DFT results

* Al2 Bi1 Cu1 Se2 (I-4m2, #119): r2SCAN meta-GGA (remark: without LO-TO splitting) top optical phonon 368 cm⁻¹
* MgSnAsP (I212121), on the lattice of MgGeAsP: r2SCAN meta-GGA (remark: without LO-TO splitting) top optical phonon 413 cm⁻¹